ScCd3 [P63/mmc, hexagonal], (21-30) slab by r2SCAN meta-GGA → electron work function 4.12 eV
Hf6CN2 [P-31m, trigonal], (201) slab by r2SCAN meta-GGA → electron work function 4.04 eV
W11Al4 [P-1, triclinic], (211) slab by r2SCAN meta-GGA → electron work function 4.93 eV
Sc3AlC4 [Immm, orthorhombic], (112) slab by r2SCAN meta-GGA → electron work function 3.44 eV